Computed values

We ran PBEsol ΔSCF on r²SCAN+rVV10 geometries on a surface Hf atom (bonded to 5 O, and to 2 F of the adsorbate; 1.2 Å below the adsorbate-free surface's top heavy atom) beside reacted WF6 (split into F5OW (with O from the slab, on Hf) and F (on Hf)) on bare monoclinic HfO2(001) (coverage 0.95 per nm²) (remark: its lab check passed, but had no case like this; the surface is metastable, as it has a lower form; its calibration, in a metal, may not carry over; other products may be lower; less sure for a transition metal in a compound) and found that its hafnium 4f7/2 ionisation energy referred to the adsorbate-free surface's vacuum level after calibration against a single measured line is 22.23 eV.